Ge1 O8 Si2 Sn1 (No. 5), ε_biax = -1.5% in the (001) plane | DFT-PBE | cell volume per atom: 16 Å^3/atom
Ca7La (P-6m2), -3% biaxial strain in the (0001) plane, other dimensions held | WC | electronic DOS in a window of about ±0.2 eV centered on the Fermi energy: 1.506 states/eV per atom | strain energy: 13.48 meV per atom | half-trace of the in-plane stress tensor (compression negative): -1.984 GPa
B2 N1 P1 (No. 115), ε_biax = -2.4% in the (001) plane | GFN1-xTB (tight binding) | softest optical mode frequency at q = 0 (negative if unstable): 388.4 1/cm
AlBP2 (C2/m) | DFT (LDA) | ΔH_f: -0.2 eV atom⁻¹
Cd3 Se4 Zn1 (No. 121), uniaxially strained by -2.4% along [110] | PBE+D3(BJ) | calculated E_g: 0.7 eV
alpha2-Ti3Al, [0001]–[1-100] shear strain: +3.6% | DFT-PBEsol (remark: without LO-TO splitting) | ω_max(Γ): 323 1/cm
C2 Hf1 Si1 (No. 156), ε_biax = -0.5% in the (11-20) plane | DFT-PBE | cell volume per atom: 13 Å^3/atom
rock-salt TiN (Fm-3m), +1% uniaxial strain along [001] | GFN1-xTB (tight binding) | softest optical mode frequency at q = 0 (negative if unstable): 264.0 1/cm
Al4 Mg1 O8 Zn1 (No. 216), ε_biax = +2.4% in the (001) plane | DFT-PBE | cell volume per atom: 10 Å^3/atom
Al6 Nb1 W1 (No. 12), at 8 GPa | DFT-PBE | electronic DOS in a window of about ±0.2 eV centered on the Fermi energy: 0.396 states/eV per atom
C1 Ge2 Si1 (No. 8), uniaxially strained by +3% along [001] | GFN1-xTB (tight binding) | cell volume per atom: 18 Å^3/atom
GeSi3 (R3m), -0.75% biaxial strain in the (0001) plane | DFT-PBEsol | a: 3.851 Å | unit-cell parameter c: 19.06 Å | calculated density: 3.193 g cm⁻³ | mean nearest-neighbour distance: 2.356 Å | shortest bond length from Si to its first coordination sphere: 2.349 Å | longest Si bond length in the first coordination shell: 2.399 Å